Simulation summary

crystal, space group, system, method, remark, result
the reaction 6 Zn(C2H5)2(g) + 2 MoOF4(g) → Mo(s) + MoO2F2(g) + 6 Zn(C2H5)F(g) + 3 C2H4(g) + 3 C2H6(g), -, -, RPBE//rev-vdW-DF2, "this method missed its lab check, putting depositions too far uphill", electronic reaction energy -1.10 eV; reaction free energy with each gas at 1 bar (200 °C) -4.64 eV; reaction free energy with each gas at 1 bar (300 °C) -5.34 eV; reaction free energy with each gas at 1 bar (400 °C) -6.01 eV
a-SiO2 surface with OH coverage of 4.1 nm⁻², -, "etch step (*O)2SiF2 + CF2(g) → (*O)SiF2-CF2-*O (CF2 inserting into the Si-O back bond; once the site has reacted with 1 HF), initial bond lengths of one Si at the site: Si–F 1.57, 1.58 Å and Si–O 1.59, 1.61 Å, 1.61 Å bond cleaved, 1.45 nm² cell", HSE06-D3(BJ)//r²SCAN+rVV10 with a ωB97M-V cluster correction, "r2SCAN+rVV10 missed its lab check on barriers; one patch of a glass that a learned potential made; one site of one small amorphous model; the surface is metastable, as it has a lower form", activation barrier (from the adsorbed state) 0.86 eV; transition-state energy (relative to the separated reactants) 0.51 eV; reverse barrier 1.23 eV
"Mo(NMe2)4 adsorbed on Ru(0001), with a full layer of H in fcc hollows", -, "adsorbed without dissociation, 0.99/nm²", vdW-DF2, "not checked against measurements; at best metastable, as a reacted form is lower in r2SCAN+rVV10", adsorption energy (negative if bound) -1.21 eV
monoclinic InGaZnO4, "P2/m, no. 10", "Zn_In, Ga and Zn ordered in rows, charge 0, spin 1/2, on the In site with 6 O at a mean 2.19 Å, about C2h symmetry, nucleus: In with 6 O at 2.16 to 2.23 Å, 2.18 Å from the atom with the most spin, mean of 2 alike", HSE, the isotropic part lacks core polarization, isotropic ¹¹⁵In hyperfine coupling a -65.0 MHz; axial ¹¹⁵In hyperfine coupling b (A∥ = a + 2b) 0.72 MHz
the aqueous cleavage of the Si-O bond of Si(OH)3-OSi(OH)3 (a cluster model of SiO2) by water, -, "4 further explicit waters, in pure water, associative path", ωB97M-V/SMD//B3LYP-D4, this method missed its lab check, "Gibbs energy of the reactant complex relative to the separated reactants (25 °C) 3.0 kJ/mol; Gibbs energy of the intermediate relative to the separated reactants (adduct, 25 °C) 78.0 kJ/mol; Gibbs energy of the product complex relative to the separated reactants (25 °C) 20.3 kJ/mol"
N2O on a suspended single layer of MoS2, -, "adsorbed without dissociation, 0.72/nm²", r²SCAN+rVV10, -, shortest nonbonded distance from adsorbate O to surface S 3.39 Å; largest change in N-O bond length on adsorption 0.001 Å; largest change in N-N bond length on adsorption 0.000 Å
interstitial O at the coincidence interface of B20 CoSi(001) with N-terminated TiN(111), -, "one solute atom per 1.15 nm², matched at 6:15 surface cells, rotated by 0°, TiN strained by 1.5% and -2.4%", RPBE, "the same calculation in r2SCAN missed its lab check; an idealized interface, with no sites tried inside the TiN; the host has moments that may be an artifact; the interface was relaxed in a higher electronic state", Rice-Wang change in the work of separation per solute atom (negative if embrittling) (solute on the CoSi fracture surface) -0.90 eV
"CoSi2(111) without adsorbates, its outer trilayer consisting of one Co plane between two Si planes", -, "C atom (in CH3Cl2Si; bonded to 3 H and Si) of reacted SiMeCl3 (split into CH3Cl2Si (on Co and Si) and Cl (on Co and Si)), coverage = 0.91/nm2", r²SCAN on r²SCAN+rVV10 geometries, other products may be lower, "Bader charge of C (ground state) -0.78 e; Bader charge of C (with the core hole, counting its charge) -1.42 e; adsorbate's gain of Bader electrons with the core hole (which overstates the charge transfer) 0.58"
a-HfO2 with a surface OH coverage of 6.7 per nm², -, "reaction HfCp(NMe2)3 → Hf(C5H5)(NMe2)2* + NMe2* (HfCp(NMe2)3 = (cyclopentadienyl)tris(dimethylamido)hafnium), in-plane cell area 1.19 nm², pressure of the gas 10 Pa", transition-state theory on rev-vdW-DF2//r²SCAN+rVV10, "this method missed its lab check on sticking probabilities; a higher saddle may lie on the way; includes a rearrangement of the surface; no saddle was found; one patch of a glass that a learned potential made; the path is probably at a poor site; the product can fall back, so it assumes a further step that takes 1 s; with estimated vibrations", "log10 of the net rate per site in s⁻¹, ignoring competing reactions (150 °C) -8.5; log10 of the net rate per site in s⁻¹, ignoring competing reactions (250 °C) -10.8; log10 of the net rate per site in s⁻¹, ignoring competing reactions (350 °C) -12.3; log10 of the net rate per site in s⁻¹, ignoring competing reactions (450 °C) -13.4"
CH3CH2OH* dissociation to CH2CH2OH* + H* at the (111) surface of copper, -, -, r²SCAN+rVV10//rev-vdW-DF2, the same calculation in rev-vdW-DF2 missed its lab check, activation barrier from the adsorbed reactant 1.36 eV; energy of the transition state relative to the gas-phase reactant 0.70 eV
pristine TiN(100), -, "reaction Mo(NtBu)2(NMe2)2 → Mo(NtBu)2(NMe2)* + NMe2* (Mo(NtBu)2(NMe2)2 = bis(tert-butylimido)bis(dimethylamido)molybdenum) at a full inhibitor layer of trimethoxy(propyl)silane (bound by Si(nPr)(OMe)3 → SiC5H13O2* + CH3O*; 1.7 per nm²), 1.78 nm² of surface per supercell", rev-vdW-DF2//r²SCAN+rVV10, not checked against measurements; its electronic state is in doubt, "transition-state energy (relative to the separated reactants) 1.76 eV; activation barrier (from the adsorbed state) 2.37 eV; shift of the transition-state energy by the inhibitor (inhibited less uninhibited surface, each at its best site) 3.94 eV"
C, Fd-3m, "under a constant hydrostatic tension of 2 GPa, in tension along [100], other stresses relaxed, stress and strain counted from the hydrostatic state", r²SCAN, -, distance between the C-C neighbours that the load stretches most (at 42.5% tensile strain) 1.826 Å